According to DFT-r2SCAN, A15 Cr₃Ge has a net magnetization of 0.0 Bohr magnetons per atom.

At the DFT-r2SCAN level, SnIn₃Mg₁₂ in P4/mmm, No. 123 shows an enthalpy of formation of -0.1 eV per atom.